Calculated properties

HSE06 predicts that C incorporated on the O sublattice (CO) in monoclinic zirconium(IV) oxide (charge +1, spin 1/2, on the O site with 3 Zr at a mean 2.09 Å, about C1 symmetry, nucleus: Zr with 6 O at 2.08 to 2.26 Å and 1 C at 2.29 Å, 2.29 Å from the atom with the most spin) (remark: this charge is never the stable one; the isotropic part is numerically unsure by about 3 MHz; the isotropic part lacks core polarization) has an a_iso(⁹¹Zr) of -7.95 MHz.